DFT results

| Formula | Symmetry | Method | Theoretical bandgap energy [eV] |
|---|---|---|---|
| CoPd2NiSi4 | Pm, No. 6 | PBEsol | 0.00 |